First-principles data

Crystal & Symmetry & Theory & Result \\
\hline
orthorhombic Y$_{4}$PdPt$_{3}$ & Pmm2 & DFT-r2SCAN & electrons per atom (filled shells, Y 4d) 1.9; band centre from the Fermi level (filled shells, Y 4d) -2.61 eV; electrons per atom (filled shells, Pd 4d) 9.3; band centre from the Fermi level (filled shells, Pd 4d) -3.35 eV; electrons per atom (filled shells, Pt 5d) 9.0; band centre from the Fermi level (filled shells, Pt 5d) -3.43 eV \\
Ca3PtGa3Ge2 & P-62m & DFT-r2SCAN & electrons per atom (filled shells, Pt 5d) 9.0; band centre from the Fermi level (filled shells, Pt 5d) -3.27 eV; electrons per atom (filled shells, Ga 4s) 1.2; band centre from the Fermi level (filled shells, Ga 4s) -6.35 eV; electrons per atom (filled shells, Ga 4p) 2.4; band centre from the Fermi level (filled shells, Ga 4p) -3.11 eV \\
Cd3AsI2Cl & Pm & r²SCAN+rVV10 & electrons per atom (filled shells, Cd 4d) 10; band centre from the valence band top (filled shells, Cd 4d) -8.22 eV; electrons per atom (filled shells, As 4s) 1.8; band centre from the valence band top (filled shells, As 4s) -10.04 eV; electrons per atom (filled shells, As 4p) 4.5; band centre from the valence band top (filled shells, As 4p) -1.50 eV \\
monoclinic Ba$_{4}$RhIn & C2/c & DFT-r2SCAN & electrons per atom (filled shells, Ba 5p) 6.0; band centre from the Fermi level (filled shells, Ba 5p) -14.29 eV; electrons per atom (filled shells, Rh 4d) 9.0; band centre from the Fermi level (filled shells, Rh 4d) -1.92 eV; electrons per atom (filled shells, In 5s) 1.7; band centre from the Fermi level (filled shells, In 5s) -4.92 eV \\
orthorhombic Ca$_{2}$Pd$_{2}$Ga & Immm & DFT-r2SCAN & electrons per atom (filled shells, Pd 4d) 9.5; band centre from the Fermi level (filled shells, Pd 4d) -3.23 eV; electrons per atom (filled shells, Ga 4s) 1.5; band centre from the Fermi level (filled shells, Ga 4s) -6.32 eV; electrons per atom (filled shells, Ga 4p) 2.6; band centre from the Fermi level (filled shells, Ga 4p) -2.49 eV \\
tetragonal Np$_{2}$Pd$_{2}$In & P4/mbm & DFT-r2SCAN & electrons per atom (filled shells, In 5s) 1.1; band centre from the Fermi level (filled shells, In 5s) -5.58 eV; electrons per atom (filled shells, In 5p) 2.0; band centre from the Fermi level (filled shells, In 5p) -2.17 eV \\
tetragonal Ir$_{3}$InGa$_{2}$ & P4/mmm & DFT-r2SCAN & electrons per atom (filled shells, Ga 4s) 1.0; band centre from the Fermi level (filled shells, Ga 4s) -8.38 eV; electrons per atom (filled shells, Ga 4p) 2.2; band centre from the Fermi level (filled shells, Ga 4p) -5.15 eV \\
monoclinic Cu$_{2}$HgI$_{3}$Cl & Cm & r²SCAN+rVV10 & electrons per atom (filled shells, Cu 3d) 9.8; band centre from the valence band top (filled shells, Cu 3d) -1.27 eV; electrons per atom (filled shells, Hg 5d) 10; band centre from the valence band top (filled shells, Hg 5d) -7.28 eV; electrons per atom (filled shells, I 5p) 5.4; band centre from the valence band top (filled shells, I 5p) -3.21 eV \\
orthorhombic Na$_{2}$SbF$_{5}$ & P2$_{1}$2$_{1}$2$_{1}$ & DFT-r2SCAN & electrons per atom (filled shells, Sb 5s) 1.6; band centre from the valence band top (filled shells, Sb 5s) -5.16 eV; electrons per atom (filled shells, Sb 5p) 1.2; band centre from the valence band top (filled shells, Sb 5p) -3.67 eV; electrons per atom (filled shells, F 2p) 5.7; band centre from the valence band top (filled shells, F 2p) -3.25 eV \\
triclinic C$_{10}$H$_{20}$CdN$_{10}$O$_{10}$ & P-1 & r²SCAN+rVV10 & electrons per atom (filled shells, N 2p) 3.3; band centre from the valence band top (filled shells, N 2p) -4.44 eV; electrons per atom (filled shells, H 1s) 0.5; band centre from the valence band top (filled shells, H 1s) -6.37 eV \\
tetragonal Ti$_{4}$CoGe & P4/mcc & DFT-r2SCAN & electrons per atom (filled shells, Ti 3d) 2.9; band centre from the Fermi level (filled shells, Ti 3d) -1.42 eV; electrons per atom (filled shells, Co 3d) 7.9; band centre from the Fermi level (filled shells, Co 3d) -2.25 eV; electrons per atom (filled shells, Ge 4s) 1.4; band centre from the Fermi level (filled shells, Ge 4s) -9.14 eV \\
RbCr3Se3 & P63/m & DFT-r2SCAN & electrons per atom (filled shells, Rb 4p) 6.0; band centre from the valence band top (filled shells, Rb 4p) -11.46 eV; electrons per atom (filled shells, Cr 3d) 4.9; band centre from the valence band top (filled shells, Cr 3d) -1.63 eV; electrons per atom (filled shells, Se 4p) 4.8; band centre from the valence band top (filled shells, Se 4p) -3.15 eV \\
triclinic Sr$_{6}$Ca$_{2}$Co$_{5}$Fe$_{3}$O$_{24}$ & P1 & r²SCAN+U & electrons per atom (filled shells, Co 3d) 6.8; band centre from the Fermi level (filled shells, Co 3d) -5.06 eV; electrons per atom (filled shells, Fe 3d) 5.6; band centre from the Fermi level (filled shells, Fe 3d) -5.91 eV; electrons per atom (filled shells, O 2p) 5.1; band centre from the Fermi level (filled shells, O 2p) -2.63 eV \\
monoclinic Fe$_{2}$RhPt$_{8}$ & C2/m & DFT-r2SCAN & electrons per atom (filled shells, Fe 3d) 6.4; band centre from the Fermi level (filled shells, Fe 3d) -3.90 eV; electrons per atom (filled shells, Rh 4d) 8.2; band centre from the Fermi level (filled shells, Rh 4d) -2.45 eV; electrons per atom (filled shells, Pt 5d) 9.0; band centre from the Fermi level (filled shells, Pt 5d) -3.55 eV \\
monoclinic Zr$_{6}$C$_{2}$NSe$_{3}$ & C2/m & DFT-r2SCAN & electrons per atom (filled shells, Se 4p) 4.6; band centre from the Fermi level (filled shells, Se 4p) -4.79 eV \\
monoclinic La$_{16}$Co$_{5}$Ir$_{3}$ & Cm & DFT-r2SCAN & electrons per atom (filled shells, La 5d) 2.1; band centre from the Fermi level (filled shells, La 5d) -1.79 eV; electrons per atom (filled shells, La 4f) 0.2; band centre from the Fermi level (filled shells, La 4f) -1.70 eV; electrons per atom (filled shells, Co 3d) 8.0; band centre from the Fermi level (filled shells, Co 3d) -1.62 eV \\